Computed values

Q: What does r²SCAN+D4 give for rhombohedral Li6 O6 U1 in R-3m (ε_biax = +1% in the (0001) plane) (remark: doubtful)?
A: The hole mass (harmonic mean over directions) is 2.502 m_e.